| compound | symmetry | system | functional | remark | result |
|---|---|---|---|---|---|
| gaseous Sn(OMe) | - | name: methoxotin | CCSD(T)//ωB97X-D3(BJ) | not checked against measurements | first vertical ionization energy 6.72 eV; adiabatic IP 6.42 eV; EA (vertical) 0.81 eV; AEA 0.96 eV; anion vertical electron detachment energy (VEDE) 1.04 eV |
| w-Al0.67Sc0.33N(0001) capacitor (Al(111) electrodes, shorted, V = 0) | - | 8 cation planes thick, ordered alloy with zigzag chains of the rarer cation, fcc Al strained to fit the film, abrupt single-domain model, with 2/3 N added for each outermost cation at its top interface, polarized toward the top interface | TASK on r2SCAN+rVV10 geometries | the same calculation in HSE06 missed its lab check; an electrode reconstructed | electron Schottky barrier height with polarization pointing away from the interface 1.24 eV; electron Schottky barrier height with polarization pointing toward the interface 1.30 eV; hole Schottky barrier height with polarization pointing away from the interface 2.76 eV; φBp at the interface where P points from the film into the electrode 2.70 eV |
| indium phosphide (InP) | F-43m | in biaxial tension in (110), equal strains in the plane, free along its normal | r2SCAN meta-GGA | - | lowest vibrational frequency of a small supercell biaxially strained by 14% (rigid translations removed, imaginary shown as negative) 1.21 THz |
| Al(CH3CH(CH2)CH3)I2 adsorbed on Al-terminated γ-TiAl(110) | - | - | RPBE//rev-vdW-DF2 | the same calculation in rev-vdW-DF2 missed its lab check on binding energies; some starts fell apart, so it may be short-lived | harmonic free energy of adsorption at 10 Pa and 200 °C 0.59 eV; harmonic free energy of adsorption at 10 Pa and 300 °C 0.88 eV; harmonic free energy of adsorption at 10 Pa and 400 °C 1.16 eV |
| clean β-Si3N4(0001) surface | - | In atom (bonded to 3 N of the surface) of reacted InMe3 (split into In (on N) and 3 × CH3 (on Si)), coverage 0.67 per nm² | r2SCAN ΔSCF on r2SCAN+rVV10 geometries | not checked against measurements; the surface is metastable, as it has a lower form; other products may be lower | indium 3d5/2 core-electron binding energy relative to that of In bonded to 3 C in an isolated In(CH₃)₃ molecule 0.60 eV; initial-state part of the In 3d5/2 shift (relative to In bonded to 3 C in gaseous InMe3) 2.25 eV; final-state (screening) part of the In 3d5/2 shift (relative to In bonded to 3 C in gaseous InMe3) -1.65 eV |
| N in place of O at the 180° domain wall on (010) in polar orthorhombic (Pca21) HfO2 | - | with the tetragonal pattern reversed and the polar layers in register, which is locally Pbca, at +1% biaxial strain across the polar axis, charge -1, defect at (0.25, 0.75, 0.25) of the non-polar parent's cell, 3-fold O site, one defect per 53 Å² of wall | r2SCAN+rVV10 | not checked against measurements; uncorrected for its images' field, which can attract the wall | Eb to the domain wall (positive if attractive) 0.062 eV; abs(E_domain 1 − E_domain 2) of the defect 0.000 eV |
| h-boron nitride | - | point defect Vac_B, at the measured lattice, charge -2, spin 1/2, about Cs symmetry, nucleus: N with 3 B at 1.44 to 1.49 Å, 2.47 Å from the atom with the most spin, mean of 2 alike | r2SCAN on HSE06 geometries | - | CQ(¹⁴N) -0.13 MHz; net spin within the atom's Voronoi cell 0.023 electrons |
| Ca-substituted polar orthorhombic ZrO2 with Ca on 3.12% of cation sites and 1.56% of the O sites vacant to compensate it | - | clamped to the polar phase's (001) plane at -1% biaxial strain, in its own lowest orientation, one quasi-random Zr31CaO63 cell | DFT (PBEsol) | not checked against measurements | ΔE vs. polar Pca21 film 0.0 meV per formula unit |
| the aqueous equilibrium [As(OH)3] ⇌ [AsO(OH)2]⁻ + H⁺ | - | - | ωB97M-V/SMD//B3LYP-D4 with 12 explicit outer waters | this method missed its lab check; the method's mean absolute error on like measurements is 1.6 log units; a structure keeps a stray imaginary mode | pKa value at 25 °C 9.1; ΔG°_rxn(25 °C) 51.8 kJ mol⁻¹ |
| COOH on the Ni/Si-terminated NiSi(010) surface (b < a < c setting) | - | - | rev-vdW-DF2 | - | shortest adsorbate-to-substrate O–Si bond distance 1.76 Å; shortest adsorbate-to-substrate C–Ni bond distance 1.90 Å; longest oxygen-carbon bond length in the adsorbate 1.33 Å; length of the O–H bond in the adsorbed state 0.98 Å |
| gaseous (tert-butyl)tris(dimethylamido)tin (Sn(tBu)(NMe2)3) | - | Sn atom (bonded to 3 N and C), isolated molecule | r2SCAN ΔSCF on r2SCAN+rVV10 geometries | - | core-level Sn 3d5/2 binding-energy shift (relative to Sn bonded to 4 C in gaseous SnMe4) -0.05 eV; initial-state part of the Sn 3d5/2 shift (relative to Sn bonded to 4 C in gaseous SnMe4) 0.29 eV; final-state (screening) part of the Sn 3d5/2 shift (relative to Sn bonded to 4 C in gaseous SnMe4) -0.34 eV |
| non-crystalline Ga-Zn oxide of metal composition Ga:Zn = 1:5 | - | Zn atom (bonded to 4 O at 1.93 to 2.06 Å) (the higher in coupling of 2 such), defect-free, quenched sample 1 | LAK on r2SCAN geometries | such values missed their lab check; a learned potential made the glass | QCC C_Q for Zn-67 21.2 MHz |
| gas-phase conversion of NbBr5 to Nb(SiH3)Br4 via silylation by SiH4 with release of HBr | - | - | PW6B95-D3(BJ)//ωB97X-D3(BJ) | not checked against measurements | ΔH‡ (298 K, singlet path, vs. separated reactants) 101.8 kJ mol⁻¹ |
| the reaction MoH(Cp)* → Mo(Cp)* + H* on Si-terminated tetragonal MoSi2(112) | - | - | harmonic transition-state theory on optB88-vdW//rev-vdW-DF2 | the same calculation in rev-vdW-DF2 missed its lab check on barriers | log10 k_fwd (s⁻¹) at 200 °C 12.7; log10 k_fwd (s⁻¹) at 300 °C 12.8; log10 k_fwd (s⁻¹) at 400 °C 12.9; common logarithm of the rate constant of the back reaction in s⁻¹ per site, at 300 °C and unit coverages 5.2 |
| amorphous InGaZnO4 cooled from the melt at 270 K/ps | - | O atom (bonded to 2 In and 2 Ga at 1.88 to 2.55 Å), defect-free, quenched sample 3 | HSE06 on r2SCAN geometries | such values missed their lab check; a learned potential made the glass | ¹⁷O C_Q 3.43 MHz |
| HZO (HfZrO4) | P-1 | point defect Ge_Zr, an ordered alloy | r2SCAN meta-GGA | - | d_min(Ge–O), q = -2 1.99 Å; Ge off-site displacement, q = -2 0.24 Å |
| layered hexagonal (held flat) AlN with Sb on 16.7% of the cation sites | - | stress-free, one quasi-random Al40Sb8N48 cell | DFT (PBEsol) | not checked against measurements | lattice constant a 3.434 Å; unit-cell edge c 4.269 Å |
| gas-phase DI channel e⁻ + TiO(OH) → 2e⁻ + Ti(OH)⁺ + O | - | - | ωB97M-V//ωB97X-D3(BJ) | not checked against measurements; unsure, as CCSD(T) disagrees | thermodynamic threshold energy at 0 K 13.17 eV |
| clean W(110) surface | - | C atom (in C6H13S; bonded to 2 H and 2 C; C-C 1.52 Å; one of 3 alike) of reacted HexSH (split into C6H13S (on W) and H (on W)), coverage 0.88 per nm² | r2SCAN on r2SCAN+rVV10 geometries | other products may be lower | ground-state QTAIM charge of C 0.04 e; final-state partial charge on C from Bader analysis, including the charge of the core hole -1.07 e; number of electrons gained by the adsorbate on core-hole formation from Bader analysis, which overestimates the charge transfer 0.39; highest minus lowest initial-state C 1s core-level shift (CLS) among like atoms 0.15 eV |
| monoclinic hafnium oxide | - | point defect Te_O, on the O site with 3 Hf neighbours at a mean 2.08 Å, net spin 0 μB at charge +2 and 1 μB at charge +1 | r2SCAN meta-GGA | it has rearranged away from the named sites; one charge is never the lowest (negative U) | mass-weighted structural difference ΔQ = (Σ mi ΔR_i²)^½ between charge states +2 and +1 5.71 amu^½ Å; largest atomic displacement between the +2 and +1 charge states 0.37 Å |
| Sb-substituted polar orthorhombic ZrO2 with Sb on 6.25% of cation sites and 1.56% of the O sites vacant to compensate it | - | stress-free, one quasi-random Zr30Sb2O63 cell, uniform polarization reversal with the polar and spacer layers swapping roles | HSE06 on r2SCAN+rVV10 geometries | not checked against measurements | switching barrier Eb 48.3 meV per formula unit |
| wurtzite gallium nitride | P6_3mc | point defect N_Ga, charge 0, C3v symmetry, local vibrational mode: the 3rd highest of 4 found about its light atoms, 2-fold degenerate, in a phonon gap | RPBE at r2SCAN's lattice | its lab check passed, but had no case like this; the structure may be metastable in r2SCAN; further local modes may be missing; may depend on the cell's size and k-points | wave number within the harmonic approximation 469 cm⁻¹ |
| gaseous SnCl3(OSiH3) | - | name: trichloro(siloxo)tin | binary-encounter-Bethe (BEB) theory on Hartree-Fock orbitals with an ωB97M-V threshold | not checked against measurements | total electron-impact ionization cross section Q_ion(100 eV) 16.1 Å²; total electron-impact ionization cross section Q_ion(200 eV) 12.6 Å²; total electron-impact ionization cross section Q_ion(500 eV) 7.27 Å²; total electron-impact ionization cross section Q_ion(1000 eV) 4.38 Å² |
| Nb | Im-3m | - | r2SCAN meta-GGA | - | bulk DOS at the Fermi level 1.43 states/(eV atom) |